DFT results

pristine TiN (100) facet, C atom (in C6H18N3Zr; bonded to 3 H and N; one of 6 alike) of the adsorbed product of the step Zr(NMe2)4 → Zr(NMe2)3* + NMe2*, θ = 0.86 nm⁻² / r2SCAN+rVV10 (remark: the program warned about the relaxation's electronic state; the product may have lower forms) / shortest C–H bond length: 1.09 Å / C-H bond length (max): 1.10 Å / length of the C–N bond: 1.46 Å / vertical position with respect to the top non-H surface atom prior to adsorption: 2.8 Å
bare (110)-oriented molybdenum surface, C atom (in C8H20N2Si; bonded to 3 H and C; 4.0 Å above the adsorbate-free surface's top heavy atom; one of 2 alike) of reacted SiH2(NEt2)2 (split into C8H21N2Si (on Mo) and H (on Mo)), θ = 0.65 nm⁻² / r2SCAN+rVV10 (remark: other products may be lower) / shortest C–H bond length: 1.09 Å / C-H bond length (max): 1.10 Å / d(C–C): 1.52 Å